ordered Sr0.5Ca0.5HBr (P4mm) / DFT (r2SCAN) / modulus of elasticity in shear 17.2 GPa / Young modulus 42.4 GPa
ZrGa2 (Cmmm) / r²SCAN+rVV10, for the best-conducting or the mean polarisation (remark: above a zero of ε1 at 1.34 eV that is too damped to count) / energy of the lowest-lying plasmon mode for the most conducting or the mean polarization 15.61 eV